Computed values

| Formula | Space group | Theory | Calculated E_g [eV] |
|---|---|---|---|
| Cd2ScSbO6 | R3 | HSE06 | 3.58 |
| InGa5B2O12 | P21/m | r2SCAN | 3.32 |